Computed values

* β-gallium(III) oxide, point defect Ni_Ga: r2SCAN, against HSE06's band edges donor transition level below the conduction band minimum 2.58 eV, acceptor CTL w.r.t. VBM 2.28 eV, min(E_T − E_V, E_C − E_T) for the deepest defect level 1.90 eV
* AgClO2Sr2 (R-3m, rhombohedral): r2SCAN+rVV10 V/N 22 Å³/atom
* ordered ZnTe0.0625S0.9375 (I-43m, cubic): DFT-r2SCAN shear modulus G 35 GPa, elastic modulus (E) 91 GPa
* AlAuSc (P-62c, hexagonal), (10-11) surface plane: DFT-r2SCAN E_surf 1.5 J/m^2
* Ba2CuO2Br (R-3m): DFT-HSE06 calculated E_g^dir 3.82 eV
* LiSn3 (I4/mmm, tetragonal), (112) surface plane: r2SCAN+rVV10 work function 4.0 eV
* CaIr2Ge2 (I4/mmm): r2SCAN+rVV10 density ρ 10.68 g cm⁻³, decomposition energy (negative if stable) -104 meV atom⁻¹, energy of cohesion 5.83 eV/atom, total DOS at the Fermi energy 0.25 per eV per atom
* AlHSiSr (P3m1, trigonal): r2SCAN+rVV10 net magnetic moment μ 0.0 μB/atom